| compound | case | method | remark | Rh 3d5/2 core-level binding energy relative to EF (calibrated against one experimental peak) [eV] | Rh 3d5/2 core-level shift with respect to the substrate line [eV] |
|---|---|---|---|---|---|
| pristine Rh(111) | surface Rh atom (bonded to H and 9 Rh; level with the adsorbate-free surface's top heavy atom; one of 3 alike) beside the adsorbed product of the step OH* → O* + H* (earlier: OH is adsorbed alone), at a coverage of 1.01/nm² | RPBE ΔSCF on r2SCAN+rVV10 geometries | the product may have lower forms | 306.81 | -0.41 |